When a Si atom (bonded to 3 O and C) of intact adsorbed (3-aminopropyl)triethoxysilane on Ru(0001) fully covered with fcc-site H (adsorbed at an areal density of 0.63/nm²) is calculated with r2SCAN on r2SCAN+rVV10 geometries (remark: at best metastable, as a reacted form is lower), the Bader charge of Si (ground state) is 3.09 e. We ran r2SCAN meta-GGA on a Be substitutional on Si adjacent to a P substitutional on C in 4H-SiC (4H, charge +1, sites Si[4 C, 1.89–1.90 Å] and C[4 Si, 1.89 Å]) (remark: the ground state's spin is unsure) and found that its Bader charge of Si (mean over 2 atoms 3.4 Å from the defect's centre) is 2.74 e, its Bader charge of Si (mean over 2 atoms 3.6 Å from the defect's centre) is 2.70 e, its Bader charge of C (mean over 3 atoms 4.2 Å from the defect's centre) is -2.69 e and its Bader charge of C (one atom 5.1 Å from the defect's centre) is -2.67 e.